formula  space group  case  functional  remark  result
Ge₂As₂Te₅  P3̄m1, no. 164  +2.4% biaxial strain in the (0001) plane, other dimensions held  rev-vdW-DF2  -  ΔE vs. the undeformed cell 11.13 meV/atom; mean in-plane stress σ∥ (positive = tensile) 2.523 GPa
Fe3Co2Ni  Cmmm  +1.5% biaxial strain in the (010) plane  MACE-MPA-0 (machine-learned potential)  doubtful: it relaxed to a cell whose proportions differ from the given one's by over 8%  ΔE vs. the undeformed cell 5.880 meV/atom; mean in-plane stress σ∥ (positive = tensile) 5.222 GPa
WS2  -  sheet, +1% uniaxial strain in its plane, at right angles to a shortest lattice vector  Stillinger-Weber (force field)  -  ΔE vs. the undeformed cell 1.078 meV/atom; uniaxial stress (tension positive) 1.214 N/m
SnHfSi₂O₈  P2, no. 3  +2% biaxial strain in the (010) plane  PET-OMAD-S (machine-learned potential)  -  ΔE vs. the undeformed cell 6.710 meV/atom; mean in-plane stress σ∥ (positive = tensile) 4.825 GPa
Cu₄ScY₃  Im3̄m, no. 229  +3% biaxial strain in the (001) plane  PET-MAD-S 1.6 (machine-learned potential)  -  ΔE vs. the undeformed cell 14.64 meV/atom; mean in-plane stress σ∥ (positive = tensile) 3.819 GPa
GaSc₂N₃  Immm, no. 71  +2.4% uniaxial strain along [100]  DFT-PBEsol  -  ΔE vs. the undeformed cell 7.024 meV/atom; uniaxial stress (+ tensile, − compressive) 8.780 GPa
CoFe₂Mn  C2/m, no. 12  -1.2% uniaxial strain along [100]  MEAM (force field)  -  ΔE vs. the undeformed cell 1.228 meV/atom; uniaxial stress (+ tensile, − compressive) -2.768 GPa
AlSc₃Zn₂O₈  R3̄m, no. 166  +2% biaxial strain in the (0001) plane, other dimensions held  DFT-PBEsol  -  ΔE vs. the undeformed cell 10.15 meV/atom; mean in-plane stress σ∥ (positive = tensile) 7.323 GPa
high tridymite (SiO₂)  -  +2.4% biaxial strain in the (0001) plane, other dimensions held  PET-OMat-S+D3(BJ) (machine-learned potential)  -  ΔE vs. the undeformed cell 20.54 meV/atom; mean in-plane stress σ∥ (positive = tensile) 7.626 GPa
Al₂ScGa₃N₆  P31m, no. 157  +1% biaxial strain in the (0001) plane, other dimensions held  DFT-PBEsol  -  ΔE vs. the undeformed cell 2.932 meV/atom; mean in-plane stress σ∥ (positive = tensile) 4.483 GPa
WSTe  P6̄m2, no. 187  +3% uniaxial strain along [1-100], other dimensions held  PBE+D3(BJ)  -  ΔE vs. the undeformed cell 9.235 meV/atom; uniaxial stress (+ tensile, − compressive) 4.964 GPa
TiSSe  -  two-dimensional structure, +3% uniaxial strain in its plane, at right angles to a shortest lattice vector, other dimensions held  GFN1-xTB (tight binding)  -  ΔE vs. the undeformed cell 3.938 meV/atom; uniaxial stress (tension positive) 1.204 N/m